triclinic BAsO3Se in P1 by r²SCAN+rVV10 -> volume 16 Å³ per atom
rhombohedral YMnZr2N4 in R3m by r2SCAN meta-GGA -> volume 13 Å³ per atom